First-principles data

BiLi6Sb (P4/mmm), SL with (m, n) = (1, 1) by DFT (PBEsol) -> calculated density 4.365 g/cm3, mean distance to the closest neighbouring atom 2.836 Å, unit-cell edge length a 4.647 Å, c lattice constant 6.560 Å, mean bond length at the Sb site for 8-fold coordination 2.827 Å, mean bond length at the Bi site for 8-fold coordination 2.861 Å